Q: What does r2SCAN meta-GGA give for KHg2AlS4 in #23?
A: The a-axis length is 6.452 Å, the unit cell dimension b is 7.591 Å and the lattice constant c is 8.540 Å.

Task: estimate the DSH result for Sn replacing Mg (Sn_Mg) in Mg2C in #225 (1 in every 32 substituted) (remark: doubtful).
Answer: net spin magnetisation per cell 0.500 μB and highest spin magnetic moment among all atomic sites 0.048 μB

Measurements on undoped CuAlS2 (chalcopyrite, I-42d) find a band gap of 3.5 eV (298 K).
Task: estimate the HSE06 hybrid DFT result for B replacing Al (B_Al) in chalcopyrite CuAlS2 (25% B substitution).
Answer: calculated largest gap near E_F 3.069 eV and calculated energy gap between occupied and unoccupied states 3.069 eV

Task: estimate the SevenNet-0 (machine-learned potential) result for LuBiO4 in #14.
Answer: bulk modulus K 92 GPa

Q: What does DFT (PBEsol) give for Cl replacing F (Cl_F) in CaTiF6 in #225 (1 in every 24 substituted)?
A: The calculated largest gap near E_F is 3.355 eV and the calculated energy gap between occupied and unoccupied states is 3.355 eV.

Q: What does HSE06 hybrid DFT give for the (11-20) surface plane of SrMg2As2 in #164 (8.8 Å thick layer)?
A: The calculated bandgap energy is 1.9 eV.

Task: estimate the HLE16 result for Sn3Si3N8 in #44.
Answer: conduction-band effective mass 0.24 m_e

Task: estimate the AM05 result for a neutral Si vacancy (site 10 of 13) in Ge2Si13C in Cm (32-atom cell, from the pure elements) (remark: doubtful: it includes the strain energy of another functional's geometry).
Answer: formation energy E_f 2.4 eV